Simulation summary

According to r2SCAN meta-GGA, tetragonal Ta$_3$Ir$_2$ in P4/mmm, No. 123 has a formation enthalpy of -0.50 eV per atom.
According to PET-MAD-S 1.6 (machine-learned potential), CaAu5Si2 in Immm has a formation enthalpy of -0.32 eV per atom.